crystal & case & method & closest C(ads)–Si(surf) contact [Å] & C-H bond length of the adsorbed species [Å] \\
\hline
CH₃/IrSi(011) (b < a < c setting, Si-terminated) with 8.9 Cl/nm² preadsorbed & slab cell with a surface area of 1.57 nm² & rev-vdW-DF2 & 1.88 & 1.10 \\